Calculated properties

[LDA] Sr2Au2Zn3Si3 [C2] (remark: doubtful: the cell and its end members may not have kept one structure): mixing enthalpy with respect to I4mm SrAuZn3 and I4mm SrAuSi3 = 6.776 meV/atom
[vdW-DF] Sr2Au2ZnSi5 [Amm2] (remark: doubtful): mixing enthalpy with respect to I4mm SrAuZn3 and I4mm SrAuSi3 = 21.84 meV/atom